Computed values

octafluorocyclobutane adsorbed on hydroxylated hexagonal La2O3(0001), with 10.0 OH per nm², molecularly adsorbed at 0.83 per nm²; r2SCAN+rVV10 (remark: one of several forms of this termination; the surface is metastable, as it has a lower form; a bond of the surface opens); net Bader charge on the adsorbate -0.06 e; vacuum level shift on adsorption 0.23 eV
a shorted capacitor of polar (Pca21) ZrO2 (001) between W(110) electrodes, 8 cation planes thick, bcc W strained to fit the film, abrupt single-domain model, polarization counted from cubic fluorite; r2SCAN+rVV10 (remark: not checked against measurements); out-of-plane zero-field polarization of the structure in the film's middle (counted from cubic fluorite) 57.3 μC/cm²; electric displacement field in the film's middle 57.6 μC/cm²; out-of-plane strain in the film's middle (relative to the bulk at the same in-plane lattice) -0.3 %; mean out-of-plane polar cation-anion offset in the bulk 0.29 Å